When a (100)-oriented surface of CaCN₂ [Pnma, orthorhombic] (N-terminated, with C beneath, from the bulk band edges) is calculated with r²SCAN, the ionization energy is 5.53 eV.
When a (20-1)-oriented surface of Sc₂Si₉B₃₆C [Cm, monoclinic] (Si₃B₃C-terminated, with Si beneath, from the bulk band edges) is calculated with HSE06, the ionization energy is 5.42 eV.
We ran HSE06 on the (12-2) surface of K6Pb2O5 [P-1] (ending in O over K6Pb2O4, from the bulk band edges) and found that its ionization energy is 3.68 eV.
We ran r²SCAN on a (0001)-oriented surface of RbMg(CO₃)F [P-62m, hexagonal] (MgCO₃-terminated, with RbF beneath, from the bulk band edges) and found that its ionization energy is 6.27 eV.
When a (100)-oriented surface of AgVOF₄ [P2₁/c, monoclinic] (terminated by F (out of VF), with 2 F, V (out of VF) and AgO beneath, from the bulk band edges) is calculated with HSE06, the ionization energy is 9.22 eV.
When a (001)-oriented surface of NiSi₃P₄ [I-42m, tetragonal] (NiSi-terminated, with 2 P beneath, from the bulk band edges) is calculated with r²SCAN, the ionization energy is 4.48 eV.
We ran HSE06 on a (111)-oriented surface of BeP₂ [P4₁2₁2, tetragonal] (terminated by a half layer of Be, with BeP beneath, from the bulk band edges) and found that its ionization energy is 6.02 eV.
We ran HSE06 on a (11-20)-oriented surface of phenakite-type Li₂BeF₄ (terminated by a half layer of F, with 2 F and Li₂Be beneath, from the bulk band edges) and found that its ionization energy is 10.95 eV.
When a (001)-oriented surface of tetragonal Ruddlesden-Popper Sr₃Hf₂O₇ [I4/mmm, tetragonal] (O-terminated, with Sr beneath, from the bulk band edges) is calculated with HSE06, the ionization energy is 5.27 eV.
We ran r²SCAN on a (101)-oriented surface of La₃Ta₂N₅Se₂ [I4/mmm, tetragonal] (terminated by a half layer of La, with N beneath, from the bulk band edges) and found that its ionization energy is 3.59 eV.
We ran r²SCAN on a (11-20)-oriented surface of skutterudite Co₂Ge₃S₃ [R-3, rhombohedral] (terminated by a half layer of S, with Ge beneath, from the bulk band edges) and found that its ionization energy is 4.75 eV.
When a (101)-oriented surface of Rb₇Au₅O₂ [Immm, orthorhombic] (terminated by a half layer of Rb, with Au beneath, from the bulk band edges) is calculated with HSE06, the ionization energy is 3.09 eV.